Simulation summary

compound	symmetry	method	result
orthorhombic Mn-Co-Ni compound MnCo2Ni5	Fmm2	MACE-MPA-0 (machine-learned potential)	shear modulus (Hill average) 89.18 GPa; Young's modulus (Hill average) 230.7 GPa; Poisson's ratio (Hill average) 0.293; longitudinal speed of sound in a polycrystal 5.933 km/s; transverse speed of sound in a polycrystal 3.208 km/s; elastic Debye temperature 476.9 K
Ti2MoAl8Ni	P3m1	PET-OMat-S (machine-learned potential)	shear modulus (Hill average) 69.31 GPa; Young's modulus (Hill average) 174.3 GPa; elastic constant C11 221.4 GPa; elastic constant C12 60.33 GPa; elastic constant C13 69.32 GPa; elastic constant C33 240.1 GPa
chalcopyrite Sb2SnZn	-	PET-MAD-S 1.6 (machine-learned potential)	shear modulus (Hill average) 24.22 GPa; Young's modulus (Hill average) 61.51 GPa; elastic constant C11 65.89 GPa; elastic constant C12 32.77 GPa; elastic constant C13 34.29 GPa; elastic constant C33 66.28 GPa
orthorhombic Cd2HgSe2Te	Imm2	Stillinger-Weber (force field)	shear modulus (Hill average) 22.68 GPa; Young's modulus (Hill average) 58.84 GPa; Poisson's ratio (Hill average) 0.297; longitudinal speed of sound in a polycrystal 3.446 km/s; transverse speed of sound in a polycrystal 1.851 km/s; elastic Debye temperature 198.6 K
monoclinic ordered Zn0.5Hg0.5Se	Cm	Stillinger-Weber (force field)	shear modulus (Hill average) 22.44 GPa; Young's modulus (Hill average) 59.70 GPa; highest zone-centre vibration of the computed cell 313.2 cm⁻¹; energy of mixing from ZnSe and HgSe in the P63mc structure 15.82 meV/atom; Poisson's ratio (Hill average) 0.330; longitudinal speed of sound in a polycrystal 3.567 km/s
orthorhombic SiTe	Cmc2_1	r2SCAN+D3(BJ)	shear modulus (Hill average) 18.35 GPa; Young's modulus (Hill average) 45.07 GPa; Poisson's ratio (Hill average) 0.228
trigonal La-Zn-In compound La3ZnIn2	P-3m1	MACE-MPA-0 (machine-learned potential)	shear modulus (Hill average) 18.36 GPa; Young's modulus (Hill average) 48.72 GPa; elastic constant C11 79.02 GPa; elastic constant C12 34.85 GPa; elastic constant C13 26.45 GPa; elastic constant C33 88.64 GPa
cubic Mn5Cr3Co4Ge4 (manganese chromium cobalt germanide)	P-43m	MACE-MPA-0 (machine-learned potential)	shear modulus (Hill average) 81.13 GPa; Young's modulus (Hill average) 206.9 GPa; highest zone-centre vibration of the computed cell 282.6 cm⁻¹; energy of mixing from Cr2CoGe and Mn2CoGe in the F-43m structure -41.30 meV/atom; Poisson's ratio (Hill average) 0.275; longitudinal speed of sound in a polycrystal 5.620 km/s
NaLiTe	P-62m	SevenNet-0 (machine-learned potential)	shear modulus (Hill average) 10.53 GPa; Young's modulus (Hill average) 26.87 GPa; elastic constant C11 33.02 GPa; elastic constant C12 13.07 GPa; elastic constant C13 12.01 GPa; elastic constant C33 39.70 GPa
trigonal BiSiTe3	P-31m	SevenNet-0+D3(BJ) (machine-learned potential)	shear modulus (Hill average) 4.52 GPa; Young's modulus (Hill average) 12.51 GPa; elastic constant C11 49.75 GPa; elastic constant C12 23.74 GPa; elastic constant C13 12.45 GPa; elastic constant C33 12.79 GPa
orthorhombic Cd2HgO3 (cadmium mercury oxide)	Imm2	SevenNet-0 (machine-learned potential)	shear modulus (Hill average) 14.32 GPa; Young's modulus (Hill average) 40.64 GPa; Poisson's ratio (Hill average) 0.419; longitudinal speed of sound in a polycrystal 3.700 km/s; transverse speed of sound in a polycrystal 1.383 km/s; elastic Debye temperature 180.0 K
tetragonal Ti-Cu-Ni-Pt compound Ti8CuNi2Pt	I4/mmm	PET-OMat-S (machine-learned potential)	shear modulus (Hill average) 51.76 GPa; Young's modulus (Hill average) 137.9 GPa; highest zone-centre vibration of the computed cell 310.4 cm⁻¹; energy of mixing from Ti4NiPt and Ti4CuNi in the P4/mmm structure -7.509 meV/atom; Poisson's ratio (Hill average) 0.332; longitudinal speed of sound in a polycrystal 5.460 km/s
monoclinic InSb3Se6	P2_1/m	MACE-MPA-0 (machine-learned potential)	shear modulus (Hill average) 8.20 GPa; Young's modulus (Hill average) 20.43 GPa; Poisson's ratio (Hill average) 0.246; longitudinal speed of sound in a polycrystal 2.168 km/s; transverse speed of sound in a polycrystal 1.258 km/s; elastic Debye temperature 132.9 K
orthorhombic Co-Pd-Pt-Ni compound CoPd3PtNi4	Fmm2	EAM (force field)	shear modulus (Hill average) 53.88 GPa; Young's modulus (Hill average) 146.9 GPa; highest zone-centre vibration of the computed cell 239.9 cm⁻¹; energy of mixing from CoPt4Ni4 and CoPd4Ni4 in the I4/mmm structure 15.70 meV/atom; Poisson's ratio (Hill average) 0.364; longitudinal speed of sound in a polycrystal 4.629 km/s
hexagonal GeN3Sc4	P6_3/mmc	PET-OMat-S (machine-learned potential)	shear modulus (Hill average) 106.6 GPa; Young's modulus (Hill average) 256.5 GPa; elastic constant C11 297.2 GPa; elastic constant C12 83.60 GPa; elastic constant C13 62.50 GPa; elastic constant C33 288.1 GPa
tetragonal SSeSi4Te2Zr4	I4mm	PET-OMat-S (machine-learned potential)	shear modulus (Hill average) 51.93 GPa; Young's modulus (Hill average) 124.1 GPa; highest zone-centre vibration of the computed cell 329.7 cm⁻¹; energy of mixing from Zr2Si2TeSe and Zr2Si2TeS in the P4mm structure 2.841 meV/atom; Poisson's ratio (Hill average) 0.195; longitudinal speed of sound in a polycrystal 4.893 km/s
cubic Ti-Cu-Ag compound Ti4CuAg11	Pm-3m	MACE-MPA-0 (machine-learned potential)	shear modulus (Hill average) 22.11 GPa; Young's modulus (Hill average) 61.24 GPa; highest zone-centre vibration of the computed cell 190.8 cm⁻¹; Poisson's ratio (Hill average) 0.385
tetragonal Rb2NaHgF6 (rubidium sodium mercury fluoride)	I4/m	PET-MAD-S 1.6 (machine-learned potential)	shear modulus (Hill average) 17.45 GPa; Young's modulus (Hill average) 45.94 GPa; elastic constant C11 64.20 GPa; elastic constant C12 32.25 GPa; elastic constant C13 27.61 GPa; elastic constant C33 71.05 GPa
orthorhombic InGaAlP3 (indium gallium aluminum phosphide)	Cmc2_1	SevenNet-l3i5 (machine-learned potential)	shear modulus (Hill average) 37.06 GPa; Young's modulus (Hill average) 94.07 GPa; Poisson's ratio (Hill average) 0.269; Vickers hardness (empirical estimate) 5.596 GPa; longitudinal speed of sound in a polycrystal 5.611 km/s; transverse speed of sound in a polycrystal 3.154 km/s
LaIn6	P4/nbm	PBEsol	shear modulus (Hill average) 27.30 GPa; Young's modulus (Hill average) 69.70 GPa; elastic constant C11 81.30 GPa; elastic constant C12 31.11 GPa; elastic constant C13 32.95 GPa; elastic constant C33 118.2 GPa
tetragonal AgAl2In3Se8 (silver aluminum indium selenide)	P-4	PET-OMAD-S+D3(BJ) (machine-learned potential)	shear modulus (Hill average) 20.26 GPa; Young's modulus (Hill average) 52.80 GPa; highest zone-centre vibration of the computed cell 391.3 cm⁻¹; energy of mixing from AgIn5Se8 and AgAl5Se8 in the P-42m structure -4.808 meV/atom; Poisson's ratio (Hill average) 0.303; longitudinal speed of sound in a polycrystal 3.628 km/s
rhombohedral GaF3 (gallium fluoride)	R-3m	LDA	shear modulus (Hill average) 60.09 GPa; Young's modulus (Hill average) 156.7 GPa; Poisson's ratio (Hill average) 0.304; longitudinal speed of sound in a polycrystal 7.290 km/s; transverse speed of sound in a polycrystal 3.870 km/s; elastic Debye temperature 546.1 K
tetragonal CaRh2GaGe (calcium rhodium gallium germanide)	P4/nmm	PET-OMAD-S (machine-learned potential)	shear modulus (Hill average) 32.92 GPa; Young's modulus (Hill average) 90.50 GPa; elastic constant C11 158.3 GPa; elastic constant C12 84.22 GPa; elastic constant C13 110.2 GPa; elastic constant C33 163.9 GPa
Ba3SrTiCoO8	Amm2	PET-OMat-S (machine-learned potential)	shear modulus (Hill average) 52.60 GPa; Young's modulus (Hill average) 132.2 GPa; highest zone-centre vibration of the computed cell 659.8 cm⁻¹; energy of mixing from Sr4TiCoO8 and Ba4TiCoO8 in the Cmmm structure 13.25 meV/atom; Poisson's ratio (Hill average) 0.257; longitudinal speed of sound in a polycrystal 5.255 km/s